Relaxed structures from a DFT study of Mn substituting for Ru at the coincidence interface of RuAl(110) with Ti(0001)

They can include metastable forms and reference structures, such as a clean host or a free molecule. Learned potentials proposed many of the starting structures, and made any amorphous part.

A periodic cell (Al60MnRu59Ti72, net moment 3.4 μB), relaxed in r2SCAN with the first 38 atoms held:
192
Lattice="8.9482 4.2182 0 -2.9827 12.6547 0 -0.1492 -0.9537 22.2344" pbc="T T T"
Ti 2.856 1.254 19.24
Ti 2.778 13.701 19.25
Ti -0.05 1.439 19.283
Ti -1.22 3.969 19.327
Ti 4.975 8.47 19.323
Ti 6.72 10.925 19.283
Ti 3.974 11.203 19.319
Ti 5.659 13.474 19.33
Ti 6.041 5.853 19.366
Ti 3.259 6.085 19.406
Ti 0.498 6.358 19.377
Ti 2.273 8.807 19.404
Ti -0.477 9.043 19.405
Ti 7.348 3.346 19.546
Ti 4.458 3.516 19.536
Ti 1.592 3.727 19.467
Ti 1.17 11.446 19.471
Ti -1.696 11.624 19.53
Ru 5.856 7.551 21.419
Ru 5.816 11.782 21.43
Ru -0.094 3.385 21.458
Ru 2.894 3.369 21.535
Ru -0.136 7.584 21.454
Ru 2.866 7.565 21.456
Ru -0.166 11.747 21.544
Ru 2.815 11.728 21.479
Ru -0.139 -0.886 21.566
Ru 5.859 3.344 21.566
Al 1.38 1.241 21.705
Al 4.337 1.221 21.696
Al -1.605 5.46 21.748
Al 4.301 13.88 21.736
Al 4.407 5.44 21.793
Al 7.379 5.45 21.752
Al 1.424 5.458 21.792
Al -1.681 9.682 21.786
Al 1.304 9.677 21.804
Al 4.324 9.673 21.759
Ru 0.036 2.192 1.523
Ru 3.004 2.185 1.506
Al 1.524 4.296 1.514
Al 4.504 4.288 1.54
Al 7.466 4.289 1.533
Ru 0.025 6.404 1.541
Ru 6.009 6.41 1.548
Al -1.484 8.505 1.499
Al 1.51 8.508 1.505
Al 4.501 8.511 1.493
Al 7.496 8.516 1.489
Ru 5.989 10.613 1.532
Al -1.476 12.729 1.533
Al 1.497 12.723 1.509
Al 4.494 12.721 1.478
Ru 2.987 14.824 1.515
Ru 5.963 14.828 1.542
Ru 3.023 6.398 1.561
Ru -0.001 10.609 1.564
Ru 3 10.615 1.554
Ru -0.001 0.068 3.601
Ru 0.03 4.289 3.617
Ru 3.008 4.283 3.635
Ru 5.984 4.285 3.635
Ru 0.016 8.505 3.623
Ru 3.002 8.506 3.613
Ru 5.995 8.508 3.605
Ru 0.015 12.72 3.62
Ru 3.018 12.714 3.584
Ru 5.983 12.716 3.614
Al 1.522 2.176 3.656
Al 4.488 2.174 3.655
Al -1.466 6.396 3.667
Al 1.515 6.397 3.671
Al 4.504 6.397 3.673
Al 7.486 6.4 3.661
Al -1.481 10.612 3.683
Al 1.499 10.611 3.683
Al 4.5 10.606 3.67
Al 4.483 14.828 3.66
Al -1.547 12.72 5.645
Al 1.567 12.721 5.629
Al 1.53 4.278 5.732
Al 4.499 4.278 5.747
Al 7.484 4.284 5.744
Al -1.471 8.514 5.73
Al 1.503 8.517 5.726
Al 4.503 8.505 5.708
Al 7.489 8.508 5.71
Al 4.479 12.719 5.716
Ru 3.003 2.109 5.821
Ru 0.02 2.181 5.755
Ru 0.029 6.401 5.775
Ru 3.006 6.397 5.77
Ru 5.99 6.395 5.765
Ru 3.004 10.606 5.772
Ru 5.991 10.616 5.772
Ru 3.003 14.834 5.757
Ru 5.975 14.822 5.769
Ru 0.012 10.681 5.85
Al 1.465 2.247 7.849
Ru 0.033 4.315 7.845
Ru 3.019 8.471 7.839
Ru 6.004 8.5 7.824
Mn -0.007 12.72 7.764
Ru 2.886 12.713 7.835
Ru 5.942 12.69 7.848
Ru 0.11 0.052 7.88
Al 4.542 2.249 7.854
Ru 3.026 4.296 7.876
Ru 6.027 4.302 7.891
Al -1.472 6.397 7.891
Al 1.528 6.391 7.898
Al 4.516 6.382 7.881
Al 7.504 6.394 7.855
Ru 0.013 8.492 7.865
Al -1.54 10.524 7.9
Al 1.55 10.531 7.905
Al 4.472 10.595 7.883
Al 4.483 14.823 7.865
Al 4.551 8.481 9.83
Al 7.534 8.485 9.835
Al 4.397 12.706 9.82
Al 1.564 4.274 9.876
Al 4.516 4.283 9.918
Al 7.49 4.265 9.927
Al -1.51 8.471 9.869
Al 1.538 8.472 9.865
Al 1.461 12.706 9.897
Ru 2.984 2.117 10.001
Al -1.548 12.686 9.969
Ru 0.042 2.186 10.061
Ru 6.034 6.421 10.099
Ru -0.003 10.593 10.138
Ru 2.961 14.805 10.072
Ru 5.939 14.752 10.129
Ru 0.033 6.377 10.198
Ru 3.045 6.415 10.172
Ru 2.983 10.595 10.172
Ru 5.973 10.581 10.166
Ti 4.4 2.035 12.075
Ti 1.517 2.194 12.073
Ti 7.573 6.588 12.107
Ti 4.294 14.5 12.141
Ti 4.719 6.773 12.191
Ti 6.378 9.177 12.215
Ti 3.647 9.432 12.237
Ti 5.43 11.901 12.22
Ti 0.235 4.735 12.268
Ti 1.926 7.033 12.333
Ti -0.81 7.308 12.332
Ti 0.938 9.792 12.261
Ti -1.83 10.069 12.254
Ti 2.665 12.146 12.252
Ti -0.142 12.369 12.296
Ti -0.06 -0.09 12.394
Ti 5.995 4.302 12.381
Ti 3.093 4.527 12.36
Ti 2.896 1.314 14.509
Ti 0.06 1.543 14.542
Ti 5.561 13.476 14.525
Ti 2.743 13.735 14.504
Ti 4.529 3.607 14.642
Ti 1.683 3.824 14.615
Ti -1.139 4.053 14.582
Ti 6.188 5.954 14.568
Ti 3.374 6.161 14.624
Ti 0.558 6.365 14.648
Ti 5.011 8.471 14.593
Ti 2.207 8.724 14.613
Ti -0.577 8.986 14.573
Ti 6.676 10.839 14.593
Ti 3.902 11.101 14.562
Ti 1.103 11.351 14.604
Ti -1.695 11.605 14.643
Ti 7.384 3.384 14.655
Ti 4.338 1.969 16.979
Ti 1.473 2.189 16.989
Ti 7.587 6.622 16.99
Ti 4.802 6.867 17.027
Ti -0.784 7.397 17.018
Ti 6.475 9.259 17.017
Ti 3.678 9.513 17
Ti 0.883 9.745 17.035
Ti -1.915 9.954 17.031
Ti 5.333 11.857 16.977
Ti 2.516 12.058 17.015
Ti 4.21 14.398 17
Ti -0.13 -0.183 17.101
Ti 5.976 4.261 17.118
Ti 3.146 4.5 17.12
Ti 0.339 4.764 17.078
Ti 2.013 7.139 17.069
Ti -0.289 12.263 17.066

A periodic cell (Al60MnRu59Ti72, net moment 3.3 μB), relaxed in r2SCAN with the first 38 atoms held:
192
Lattice="8.9482 4.2182 0 -2.9827 12.6547 0 -0.1492 -0.9537 22.2344" pbc="T T T"
Ti 2.856 1.254 19.24
Ti 2.778 13.701 19.25
Ti -0.05 1.439 19.283
Ti -1.22 3.969 19.327
Ti 4.975 8.47 19.323
Ti 6.72 10.925 19.283
Ti 3.974 11.203 19.319
Ti 5.659 13.474 19.33
Ti 6.041 5.853 19.366
Ti 3.259 6.085 19.406
Ti 0.498 6.358 19.377
Ti 2.273 8.807 19.404
Ti -0.477 9.043 19.405
Ti 7.348 3.346 19.546
Ti 4.458 3.516 19.536
Ti 1.592 3.727 19.467
Ti 1.17 11.446 19.471
Ti -1.696 11.624 19.53
Ru 5.856 7.551 21.419
Ru 5.816 11.782 21.43
Ru -0.094 3.385 21.458
Ru 2.894 3.369 21.535
Ru -0.136 7.584 21.454
Ru 2.866 7.565 21.456
Ru -0.166 11.747 21.544
Ru 2.815 11.728 21.479
Ru -0.139 -0.886 21.566
Ru 5.859 3.344 21.566
Al 1.38 1.241 21.705
Al 4.337 1.221 21.696
Al -1.605 5.46 21.748
Al 4.301 13.88 21.736
Al 4.407 5.44 21.793
Al 7.379 5.45 21.752
Al 1.424 5.458 21.792
Al -1.681 9.682 21.786
Al 1.304 9.677 21.804
Al 4.324 9.673 21.759
Ru 0.038 2.196 1.523
Ru 3.007 2.183 1.504
Al 1.537 4.299 1.499
Al 4.507 4.293 1.539
Al 7.479 4.292 1.547
Ru 0.024 6.404 1.541
Ru 6.012 6.408 1.549
Al -1.485 8.51 1.499
Al 1.498 8.515 1.488
Al 4.512 8.517 1.486
Al 7.488 8.519 1.483
Ru 5.989 10.625 1.533
Al -1.483 12.731 1.538
Al 1.507 12.729 1.515
Al 4.482 12.727 1.496
Ru 2.99 14.833 1.516
Ru 5.962 14.828 1.542
Ru 3.025 6.408 1.562
Ru -0.002 10.622 1.562
Ru 3.001 10.621 1.554
Ru 0.016 0.075 3.633
Al 1.526 2.183 3.648
Al 4.495 2.184 3.649
Ru 0.049 4.297 3.583
Ru 3.015 4.295 3.628
Ru 5.989 4.297 3.64
Ru 0.013 8.511 3.615
Ru 2.99 8.517 3.579
Ru 5.997 8.519 3.603
Ru 0.017 12.728 3.622
Ru 3.004 12.726 3.62
Ru 5.981 12.722 3.623
Al -1.47 6.404 3.677
Al 1.517 6.407 3.672
Al 4.513 6.409 3.68
Al 7.488 6.407 3.668
Al -1.486 10.618 3.675
Al 1.502 10.622 3.675
Al 4.504 10.619 3.679
Al 4.485 14.837 3.661
Al 4.437 8.519 5.625
Al 7.561 8.52 5.627
Al 1.52 4.302 5.725
Al 4.505 4.311 5.749
Al 7.468 4.308 5.748
Al -1.474 8.503 5.732
Al 1.52 8.518 5.715
Al -1.478 12.731 5.726
Al 1.5 12.733 5.713
Al 4.501 12.719 5.727
Ru 0.032 2.187 5.754
Ru 3.008 2.194 5.755
Ru 0.035 6.416 5.776
Ru 3.008 6.41 5.77
Ru 5.995 6.483 5.83
Ru 0.013 10.618 5.777
Ru 2.998 10.626 5.773
Ru 5.996 10.551 5.85
Ru 3.004 14.845 5.759
Ru 5.979 14.836 5.771
Mn 6.015 8.513 7.739
Al 1.503 2.185 7.844
Ru -0.039 4.307 7.842
Ru 3.094 8.521 7.837
Ru 0 12.729 7.842
Ru 2.973 12.759 7.829
Ru 0.022 0.047 7.872
Al 4.479 2.204 7.854
Ru 2.987 4.29 7.877
Ru 5.984 4.298 7.892
Al 4.455 6.344 7.882
Al 7.541 6.337 7.859
Al 1.528 6.415 7.893
Al -1.397 6.484 7.906
Ru 0.057 8.542 7.864
Al -1.473 10.614 7.896
Al 1.524 10.635 7.894
Al 4.449 10.695 7.896
Ru 5.99 12.737 7.857
Al 4.485 14.845 7.876
Al 4.425 12.748 9.825
Al 1.45 12.754 9.837
Al 1.537 4.306 9.883
Al 4.506 4.315 9.927
Al 7.466 4.295 9.922
Al -1.473 8.514 9.875
Al 1.57 8.52 9.86
Al 4.534 8.519 9.871
Al 7.587 8.519 9.9
Al -1.509 12.73 9.882
Ru 6.032 6.492 10.025
Ru 0.037 2.192 10.058
Ru 2.98 2.191 10.063
Ru 3.051 6.446 10.139
Ru 5.987 10.598 10.12
Ru 2.964 14.83 10.092
Ru 0.055 6.426 10.188
Ru 0.015 10.633 10.202
Ru 3 10.638 10.174
Ru 5.958 14.793 10.163
Ti 4.395 2.03 12.089
Ti 1.508 2.188 12.09
Ti 7.565 6.571 12.095
Ti 4.71 6.744 12.155
Ti 6.354 9.15 12.222
Ti 5.402 11.848 12.202
Ti 2.632 12.128 12.217
Ti 4.29 14.475 12.153
Ti -0.046 -0.111 12.342
Ti 0.224 4.714 12.317
Ti 1.913 7.007 12.309
Ti -0.824 7.279 12.337
Ti 3.618 9.408 12.258
Ti 0.919 9.744 12.297
Ti -1.84 10.017 12.288
Ti -0.157 12.347 12.267
Ti 5.998 4.288 12.383
Ti 3.09 4.502 12.368
Ti 2.889 1.292 14.514
Ti 0.046 1.522 14.528
Ti 5.549 13.444 14.533
Ti 2.736 13.714 14.508
Ti 7.393 3.371 14.64
Ti 4.529 3.592 14.646
Ti 1.681 3.805 14.63
Ti -1.153 4.032 14.59
Ti 6.173 5.943 14.554
Ti 3.363 6.147 14.609
Ti 0.551 6.354 14.647
Ti 4.998 8.453 14.591
Ti 2.2 8.699 14.63
Ti -0.585 8.963 14.601
Ti 6.663 10.817 14.579
Ti 3.887 11.089 14.553
Ti 1.093 11.339 14.604
Ti -1.704 11.592 14.634
Ti 4.332 1.961 16.979
Ti 1.468 2.179 16.989
Ti 7.583 6.613 16.988
Ti 4.797 6.86 17.019
Ti -0.79 7.387 17.019
Ti 6.472 9.253 17.02
Ti 3.676 9.508 17.003
Ti 0.883 9.739 17.042
Ti -1.919 9.952 17.038
Ti 5.331 11.85 16.974
Ti 2.515 12.055 17.01
Ti 4.204 14.394 16.999
Ti -0.132 -0.188 17.095
Ti 5.977 4.255 17.115
Ti 3.145 4.495 17.12
Ti 0.336 4.756 17.084
Ti 2.009 7.13 17.066
Ti -0.292 12.256 17.063

A periodic cell (Al60MnRu59Ti72, net moment 3 μB), relaxed in r2SCAN with the first 38 atoms held:
192
Lattice="8.9482 4.2182 0 -2.9827 12.6547 0 -0.1492 -0.9537 22.2344" pbc="T T T"
Ti 2.856 1.254 19.24
Ti 2.778 13.701 19.25
Ti -0.05 1.439 19.283
Ti -1.22 3.969 19.327
Ti 4.975 8.47 19.323
Ti 6.72 10.925 19.283
Ti 3.974 11.203 19.319
Ti 5.659 13.474 19.33
Ti 6.041 5.853 19.366
Ti 3.259 6.085 19.406
Ti 0.498 6.358 19.377
Ti 2.273 8.807 19.404
Ti -0.477 9.043 19.405
Ti 7.348 3.346 19.546
Ti 4.458 3.516 19.536
Ti 1.592 3.727 19.467
Ti 1.17 11.446 19.471
Ti -1.696 11.624 19.53
Ru 5.856 7.551 21.419
Ru 5.816 11.782 21.43
Ru -0.094 3.385 21.458
Ru 2.894 3.369 21.535
Ru -0.136 7.584 21.454
Ru 2.866 7.565 21.456
Ru -0.166 11.747 21.544
Ru 2.815 11.728 21.479
Ru -0.139 -0.886 21.566
Ru 5.859 3.344 21.566
Al 1.38 1.241 21.705
Al 4.337 1.221 21.696
Al -1.605 5.46 21.748
Al 4.301 13.88 21.736
Al 4.407 5.44 21.793
Al 7.379 5.45 21.752
Al 1.424 5.458 21.792
Al -1.681 9.682 21.786
Al 1.304 9.677 21.804
Al 4.324 9.673 21.759
Ru 0.036 2.19 1.521
Ru 3.004 2.18 1.504
Al 1.523 4.294 1.511
Al 4.504 4.287 1.535
Al 7.479 4.288 1.544
Ru 0.024 6.399 1.535
Ru 6.012 6.405 1.544
Al -1.484 8.505 1.496
Al 1.51 8.508 1.502
Al 4.504 8.512 1.494
Al 7.492 8.514 1.49
Ru 2.997 10.615 1.549
Ru 5.986 10.616 1.529
Al -1.481 12.727 1.539
Al 1.501 12.723 1.515
Al 4.48 12.721 1.492
Ru 2.988 14.825 1.515
Ru 5.961 14.827 1.541
Ru 3.023 6.401 1.556
Ru -0.001 10.614 1.563
Ru 0.017 0.065 3.633
Al 1.519 2.174 3.647
Al 4.488 2.173 3.647
Ru 0.026 4.284 3.614
Ru 3.007 4.283 3.625
Ru 5.988 4.28 3.631
Ru 0.017 8.504 3.613
Ru 3.003 8.503 3.613
Ru 5.993 8.508 3.608
Ru 0.015 12.716 3.627
Ru 2.995 12.718 3.616
Ru 5.978 12.717 3.611
Al -1.469 6.395 3.653
Al 1.514 6.394 3.657
Al 4.514 6.395 3.658
Al 7.488 6.395 3.66
Al -1.487 10.608 3.674
Al 1.507 10.608 3.677
Al 4.485 10.61 3.658
Al 4.484 14.827 3.659
Al 1.52 4.286 5.726
Al 4.502 4.28 5.736
Al 7.471 4.283 5.744
Ru 0.025 6.396 5.748
Ru 3.021 6.394 5.743
Al -1.47 8.5 5.72
Al 1.507 8.501 5.728
Al 4.496 8.503 5.717
Al 7.488 8.505 5.716
Ru 5.973 10.613 5.744
Al -1.484 12.716 5.734
Al 1.499 12.715 5.721
Al 4.485 12.719 5.714
Ru 0.023 2.178 5.756
Ru 3 2.173 5.756
Ru 5.988 6.394 5.76
Ru 0.012 10.603 5.779
Ru 2.999 10.606 5.778
Ru 2.997 14.827 5.758
Ru 5.978 14.826 5.771
Al 1.505 2.169 7.844
Al 4.487 2.166 7.848
Al -1.499 6.387 7.801
Al 1.558 6.395 7.803
Ru 5.995 8.49 7.826
Ru -0.003 12.703 7.85
Ru 2.984 12.705 7.83
Ru 5.978 12.721 7.831
Ru 0.005 0.053 7.876
Ru 0.045 4.322 7.87
Ru 3.019 4.282 7.861
Ru 5.981 4.283 7.883
Al 4.489 6.39 7.875
Al 7.485 6.387 7.851
Ru 0.014 8.466 7.893
Ru 3.005 8.5 7.852
Al -1.48 10.599 7.893
Al 1.498 10.595 7.899
Al 4.51 10.601 7.888
Al 4.477 14.825 7.869
Al 7.499 8.425 9.825
Al 4.539 8.488 9.835
Al 1.459 12.707 9.84
Al 4.452 12.719 9.82
Al 1.581 4.213 9.872
Al 4.494 4.275 9.921
Al 7.454 4.274 9.925
Al -1.541 8.531 9.874
Al 1.563 8.556 9.886
Al -1.516 12.706 9.886
Mn 0.038 6.385 10.001
Ru 2.991 2.14 10.056
Ru 0.025 2.178 10.065
Ru 5.985 6.404 10.093
Ru 2.962 14.798 10.076
Ru 5.94 14.8 10.141
Ru 2.931 6.407 10.165
Ru -0.003 10.59 10.206
Ru 3.038 10.629 10.175
Ru 6.105 10.568 10.152
Ti 4.407 2.039 12.085
Ti 1.509 2.205 12.091
Ti 7.569 6.588 12.111
Ti 4.301 14.502 12.13
Ti 4.705 6.768 12.187
Ti 6.378 9.169 12.215
Ti 5.444 11.893 12.223
Ti 2.671 12.154 12.227
Ti 0.244 4.75 12.278
Ti 1.93 7.068 12.332
Ti 3.657 9.452 12.259
Ti 0.955 9.796 12.329
Ti -1.823 10.057 12.274
Ti -0.145 12.377 12.281
Ti -0.043 -0.092 12.358
Ti 5.994 4.31 12.384
Ti 3.079 4.519 12.358
Ti -0.781 7.369 12.373
Ti 2.895 1.321 14.514
Ti 0.056 1.539 14.537
Ti 5.565 13.479 14.524
Ti 2.754 13.742 14.505
Ti 7.397 3.39 14.64
Ti 4.531 3.614 14.642
Ti 1.682 3.829 14.632
Ti -1.129 4.063 14.581
Ti 6.186 5.965 14.567
Ti 3.375 6.161 14.626
Ti 5.013 8.474 14.602
Ti 2.217 8.727 14.638
Ti -0.573 9.005 14.613
Ti 6.683 10.846 14.587
Ti 3.902 11.11 14.56
Ti 1.113 11.383 14.618
Ti -1.69 11.616 14.639
Ti 0.561 6.374 14.653
Ti 4.337 1.971 16.977
Ti 1.472 2.188 16.991
Ti 7.589 6.628 16.989
Ti 4.801 6.869 17.025
Ti -0.782 7.4 17.024
Ti 6.478 9.261 17.017
Ti 3.685 9.52 17.003
Ti 0.892 9.755 17.049
Ti -1.916 9.965 17.041
Ti 5.337 11.862 16.975
Ti 2.522 12.066 17.015
Ti 4.21 14.405 16.999
Ti -0.131 -0.179 17.098
Ti 5.979 4.263 17.115
Ti 3.148 4.502 17.12
Ti 0.339 4.768 17.077
Ti 2.013 7.139 17.066
Ti -0.289 12.265 17.067

A periodic cell (Al60MnRu59Ti72, net moment 3.3 μB), relaxed in r2SCAN with the first 38 atoms held:
192
Lattice="8.9482 4.2182 0 -2.9827 12.6547 0 -0.1492 -0.9537 22.2344" pbc="T T T"
Ti 2.856 1.254 19.24
Ti 2.778 13.701 19.25
Ti -0.05 1.439 19.283
Ti -1.22 3.969 19.327
Ti 4.975 8.47 19.323
Ti 6.72 10.925 19.283
Ti 3.974 11.203 19.319
Ti 5.659 13.474 19.33
Ti 6.041 5.853 19.366
Ti 3.259 6.085 19.406
Ti 0.498 6.358 19.377
Ti 2.273 8.807 19.404
Ti -0.477 9.043 19.405
Ti 7.348 3.346 19.546
Ti 4.458 3.516 19.536
Ti 1.592 3.727 19.467
Ti 1.17 11.446 19.471
Ti -1.696 11.624 19.53
Ru 5.856 7.551 21.419
Ru 5.816 11.782 21.43
Ru -0.094 3.385 21.458
Ru 2.894 3.369 21.535
Ru -0.136 7.584 21.454
Ru 2.866 7.565 21.456
Ru -0.166 11.747 21.544
Ru 2.815 11.728 21.479
Ru -0.139 -0.886 21.566
Ru 5.859 3.344 21.566
Al 1.38 1.241 21.705
Al 4.337 1.221 21.696
Al -1.605 5.46 21.748
Al 4.301 13.88 21.736
Al 4.407 5.44 21.793
Al 7.379 5.45 21.752
Al 1.424 5.458 21.792
Al -1.681 9.682 21.786
Al 1.304 9.677 21.804
Al 4.324 9.673 21.759
Ru 0.035 2.195 1.521
Ru 3.004 2.182 1.506
Al 1.527 4.296 1.511
Al 4.504 4.29 1.539
Al 7.476 4.289 1.548
Ru 0.026 6.397 1.539
Ru 6.01 6.403 1.548
Al -1.472 8.505 1.481
Al 1.511 8.509 1.505
Al 4.504 8.511 1.496
Al 7.487 8.514 1.49
Ru 5.987 10.616 1.534
Al -1.494 12.728 1.526
Al 1.507 12.724 1.509
Al 4.475 12.721 1.486
Ru 2.988 14.829 1.516
Ru 5.959 14.825 1.542
Ru 3.022 6.405 1.561
Ru 0 10.614 1.564
Ru 2.999 10.611 1.553
Ru 0.012 0.067 3.634
Al 1.514 2.18 3.648
Ru 0.027 4.289 3.611
Ru 3.01 4.287 3.628
Ru 5.986 4.281 3.641
Ru 0.02 8.501 3.614
Ru 3.005 8.509 3.622
Ru 5.989 8.51 3.611
Ru -0.004 12.719 3.594
Ru 2.996 12.718 3.611
Ru 5.997 12.714 3.579
Al 4.493 2.174 3.654
Al -1.464 6.391 3.667
Al 1.517 6.397 3.671
Al 4.505 6.398 3.673
Al 7.486 6.397 3.663
Al -1.486 10.609 3.675
Al 1.509 10.611 3.685
Al 4.487 10.612 3.679
Al 4.478 14.827 3.668
Al 1.433 12.72 5.631
Al 4.554 12.72 5.627
Al 1.521 4.29 5.722
Al 4.506 4.277 5.746
Al -1.482 8.502 5.717
Al 1.512 8.517 5.73
Al 4.489 8.52 5.723
Al 7.493 8.506 5.709
Al -1.476 12.718 5.73
Ru 0.021 2.175 5.758
Ru 2.997 2.181 5.753
Al 7.469 4.274 5.751
Ru 0.029 6.401 5.775
Ru 3.009 6.402 5.772
Ru 5.987 6.397 5.764
Ru 0.007 10.602 5.777
Ru 5.992 10.611 5.77
Ru 2.997 14.759 5.826
Ru 5.981 14.83 5.768
Ru 2.995 10.686 5.851
Mn 2.975 12.723 7.742
Al 1.527 2.176 7.845
Ru 0.045 4.286 7.84
Ru 6.015 8.474 7.824
Ru 0.086 12.708 7.845
Ru 5.89 12.714 7.84
Ru 0.042 0.073 7.879
Al 4.435 2.245 7.856
Ru 3.006 4.316 7.87
Ru 5.992 4.286 7.892
Al -1.482 6.379 7.886
Al 1.515 6.402 7.898
Al 4.502 6.391 7.881
Al 7.496 6.377 7.857
Ru -0.018 8.475 7.865
Ru 2.995 8.497 7.854
Al 1.44 10.529 7.911
Al 4.541 10.536 7.896
Al -1.486 10.6 7.89
Al 4.535 14.893 7.876
Al 4.558 8.472 9.82
Al 7.541 8.471 9.832
Al 1.558 4.282 9.881
Al 4.511 4.284 9.921
Al 7.47 4.266 9.928
Al -1.54 8.476 9.855
Al 1.506 8.48 9.882
Al -1.489 12.705 9.884
Al 1.409 12.705 9.905
Al 4.448 12.699 9.876
Ru 2.961 14.75 10.018
Ru 0.047 2.178 10.067
Ru 2.99 2.175 10.056
Ru 6.028 6.411 10.099
Ru 2.991 10.606 10.13
Ru 5.941 14.785 10.131
Ru 0.021 6.365 10.19
Ru 3.035 6.435 10.169
Ru -0.016 10.572 10.194
Ru 5.981 10.567 10.164
Ti 4.409 2.034 12.083
Ti 1.513 2.208 12.091
Ti 7.579 6.579 12.102
Ti 4.293 14.501 12.123
Ti 4.72 6.78 12.189
Ti 6.382 9.178 12.212
Ti 3.641 9.441 12.197
Ti 2.662 12.147 12.226
Ti 0.23 4.746 12.273
Ti 1.937 7.031 12.335
Ti -0.794 7.334 12.307
Ti 0.94 9.793 12.326
Ti -1.827 10.043 12.262
Ti 5.425 11.887 12.261
Ti -0.153 12.375 12.308
Ti -0.039 -0.101 12.357
Ti 5.998 4.304 12.39
Ti 3.102 4.518 12.358
Ti 2.897 1.319 14.516
Ti 0.06 1.531 14.535
Ti 3.889 11.083 14.55
Ti 5.556 13.482 14.532
Ti 2.753 13.731 14.495
Ti 7.395 3.383 14.639
Ti 4.532 3.604 14.644
Ti 1.684 3.83 14.618
Ti -1.137 4.04 14.581
Ti 6.188 5.957 14.569
Ti 3.378 6.153 14.627
Ti 0.554 6.373 14.645
Ti 5.007 8.482 14.581
Ti 2.226 8.722 14.619
Ti -0.582 8.975 14.588
Ti 6.697 10.84 14.59
Ti 1.104 11.374 14.623
Ti -1.691 11.6 14.637
Ti 4.339 1.965 16.977
Ti 1.473 2.19 16.988
Ti 7.59 6.62 16.991
Ti 4.804 6.87 17.022
Ti -0.783 7.397 17.021
Ti 6.477 9.257 17.015
Ti 3.682 9.514 16.999
Ti 0.889 9.747 17.041
Ti -1.913 9.957 17.035
Ti 5.335 11.855 16.977
Ti 2.523 12.061 17.013
Ti 4.209 14.403 17.001
Ti -0.129 -0.183 17.096
Ti 5.978 4.262 17.117
Ti 3.148 4.499 17.119
Ti 0.34 4.767 17.077
Ti 2.013 7.138 17.068
Ti -0.29 12.264 17.07
